Calculated properties

Y4As2PTe (space group P2/m) / r2SCAN+rVV10 / Drude plasma energy ħΩ_p: 3.83 eV / √⟨v_F²⟩: 8.08 ×10⁵ m/s / figure of merit ρ0λ: 27.2 ×10⁻¹⁶ Ω m² / ωp,min: 3.71 eV / largest principal plasma frequency: 3.99 eV / ρ × λ (best axis): 25.6 ×10⁻¹⁶ Ω m²
TiNbMn2 (space group Fm-3m) / r2SCAN meta-GGA / Drude plasma energy ħΩ_p: 5.52 eV / √⟨v_F²⟩: 5.87 ×10⁵ m/s / figure of merit ρ0λ: 10.1 ×10⁻¹⁶ Ω m² / spin polarization of the current: -27 %
monoclinic Pt3Sn2Ge2 (space group C2/m) / r2SCAN meta-GGA / Drude plasma energy ħΩ_p: 5.45 eV / √⟨v_F²⟩: 8.28 ×10⁵ m/s / figure of merit ρ0λ: 14.8 ×10⁻¹⁶ Ω m² / ωp,min: 4.06 eV / largest principal plasma frequency: 6.63 eV / ρ × λ (best axis): 10.5 ×10⁻¹⁶ Ω m²
monoclinic Ta2V3Mo6 (space group C2/m) / r2SCAN meta-GGA / Drude plasma energy ħΩ_p: 5.13 eV / √⟨v_F²⟩: 5.09 ×10⁵ m/s / figure of merit ρ0λ: 10.5 ×10⁻¹⁶ Ω m² / ωp,min: 4.45 eV / largest principal plasma frequency: 6.17 eV / ρ × λ (best axis): 7.51 ×10⁻¹⁶ Ω m²
tetragonal CsTl6Bi2 (space group P4/mmm) / r2SCAN+rVV10 / Drude plasma energy ħΩ_p: 3.85 eV / √⟨v_F²⟩: 5.97 ×10⁵ m/s / figure of merit ρ0λ: 22.0 ×10⁻¹⁶ Ω m²
tetragonal ZrNi4Ge2 (space group P4_2/mnm) / r2SCAN meta-GGA / Drude plasma energy ħΩ_p: 3.03 eV / √⟨v_F²⟩: 2.52 ×10⁵ m/s / figure of merit ρ0λ: 14.5 ×10⁻¹⁶ Ω m² / ωp,min: 2.89 eV / largest principal plasma frequency: 3.30 eV / ρ × λ (best axis): 12.6 ×10⁻¹⁶ Ω m²
orthorhombic V2Ir3Pt (space group Cmmm) / r2SCAN meta-GGA / Drude plasma energy ħΩ_p: 4.51 eV / √⟨v_F²⟩: 4.16 ×10⁵ m/s / figure of merit ρ0λ: 11.2 ×10⁻¹⁶ Ω m² / ωp,min: 4.10 eV / largest principal plasma frequency: 5.00 eV / ρ × λ (best axis): 9.62 ×10⁻¹⁶ Ω m²
trigonal Rb3KHg2F9 (space group P-3m1) / r2SCAN meta-GGA / Drude plasma energy ħΩ_p: 0.59 eV / √⟨v_F²⟩: 1.15 ×10⁵ m/s / figure of merit ρ0λ: 190 ×10⁻¹⁶ Ω m² / ωp,min: 0.36 eV / largest principal plasma frequency: 0.67 eV / ρ × λ (best axis): 157 ×10⁻¹⁶ Ω m²
tetragonal MgZnGe (space group P4/nmm) / r2SCAN meta-GGA / Drude plasma energy ħΩ_p: 4.23 eV / √⟨v_F²⟩: 7.44 ×10⁵ m/s / figure of merit ρ0λ: 21.7 ×10⁻¹⁶ Ω m² / ωp,min: 3.20 eV / largest principal plasma frequency: 4.66 eV / ρ × λ (best axis): 18.6 ×10⁻¹⁶ Ω m²
tetragonal Cu2Au3Ge (space group P4/mmm) / r2SCAN meta-GGA / Drude plasma energy ħΩ_p: 6.74 eV / √⟨v_F²⟩: 10.0 ×10⁵ m/s / figure of merit ρ0λ: 11.3 ×10⁻¹⁶ Ω m² / ωp,min: 6.74 eV / largest principal plasma frequency: 6.75 eV / ρ × λ (best axis): 10.9 ×10⁻¹⁶ Ω m²
antiperovskite Mn3PtN / r2SCAN meta-GGA / Drude plasma energy ħΩ_p: 2.40 eV / √⟨v_F²⟩: 2.80 ×10⁵ m/s / figure of merit ρ0λ: 27.7 ×10⁻¹⁶ Ω m²
rhombohedral CsTa4S8 (space group R-3m) / r2SCAN+rVV10 / Drude plasma energy ħΩ_p: 3.69 eV / √⟨v_F²⟩: 4.80 ×10⁵ m/s / figure of merit ρ0λ: 19.2 ×10⁻¹⁶ Ω m² / ωp,min: 0.41 eV / largest principal plasma frequency: 4.50 eV / ρ × λ (best axis): 12.9 ×10⁻¹⁶ Ω m²
tetragonal Ba4TaP4 (space group P4_2/nmc) / r2SCAN+rVV10 / Drude plasma energy ħΩ_p: 0.62 eV / √⟨v_F²⟩: 1.52 ×10⁵ m/s / figure of merit ρ0λ: 210 ×10⁻¹⁶ Ω m² / ωp,min: 0.61 eV / largest principal plasma frequency: 0.65 eV / ρ × λ (best axis): 200 ×10⁻¹⁶ Ω m²
Cs2TlPbBr6 (space group P21/c) / r2SCAN+rVV10 / Drude plasma energy ħΩ_p: 1.99 eV / √⟨v_F²⟩: 4.50 ×10⁵ m/s / figure of merit ρ0λ: 59.3 ×10⁻¹⁶ Ω m² / ωp,min: 1.80 eV / largest principal plasma frequency: 2.29 eV / ρ × λ (best axis): 45.7 ×10⁻¹⁶ Ω m²
Ta3AuN (space group Cmcm) / r2SCAN meta-GGA / Drude plasma energy ħΩ_p: 2.94 eV / √⟨v_F²⟩: 3.45 ×10⁵ m/s / figure of merit ρ0λ: 21.1 ×10⁻¹⁶ Ω m² / ωp,min: 2.64 eV / largest principal plasma frequency: 3.30 eV / ρ × λ (best axis): 17.5 ×10⁻¹⁶ Ω m²
monoclinic Sr4Ga2Si5 (space group P2/m) / r2SCAN meta-GGA / Drude plasma energy ħΩ_p: 3.14 eV / √⟨v_F²⟩: 5.42 ×10⁵ m/s / figure of merit ρ0λ: 29.2 ×10⁻¹⁶ Ω m² / ωp,min: 2.88 eV / largest principal plasma frequency: 3.46 eV / ρ × λ (best axis): 26.1 ×10⁻¹⁶ Ω m²